Computed values

[GGA-PBE] Sc2C [P-3m1]: electronic density of states near the Fermi level (within about 0.2 eV) = 0.902 states/eV per atom, avg. Fermi velocity vF = 2.090 10⁵ m/s
[LDA] HfTa₃Al₂C₂ [P3m1, No. 156]: electronic density of states near the Fermi level (within about 0.2 eV) = 0.322 states/eV per atom
[revPBE] diplatinum silicide [I4/mmm, No. 139]: electronic density of states near the Fermi level (within about 0.2 eV) = 0.248 states/eV per atom, avg. Fermi velocity vF = 10.62 10⁵ m/s
[GGA-PBEsol] vanadium aluminium carbide [P6₃/mmc, No. 194], constrained to the Ti₂AlC lattice: electronic density of states near the Fermi level (within about 0.2 eV) = 0.672 states/eV per atom